HSEsol predicts that the (001) surface of BaNiSb (P213) (13.6 Å film) has a near-Fermi-level density of states (DOS, window half-width ≈ 0.2 eV) of 0.423 states/eV per atom.